Calculated properties

Zr(C5H7O2)2(H2O)4²⁺ (aq), square antiprismatic, singlet, ligand bound by 4 carbonyl O; ligand, in any protonation state: acetylacetonate
functional: ωB97M-V/SMD//B3LYP-D4 with no outer waters
q_IAO(Zr): 1.77 e
mean intrinsic atomic orbital charge per acetylacetonate ligand: -0.29 e
average IAO charge per water ligand: 0.20 e
IAO charge on the most positive H: 0.442 e